Calculated properties

Task: estimate the GGA-PBEsol result for the (100) surface of NbCuAl [I4mm] (5.7 Å film).
Answer: workfunction 4.13 eV

Q: What does HISS give for the (100) face of hafnium nickel silicide (Hf₂NiSi₂) [P4/mbm] (9.2-Å-thick slab)?
A: The workfunction is 3.58 eV.

Task: estimate the HISS result for the (11-20) surface of CrV2MoN4 [P3m1] (4.1 Å film) (remark: doubtful: this k-mesh is coarse for a metal).
Answer: workfunction 4.02 eV

Task: estimate the HSE result for a (101) surface slab of intermetallic Nb₅Al₃ (about 11 Å thick, with hafnium in place of the outermost niobium).
Answer: workfunction 3.93 eV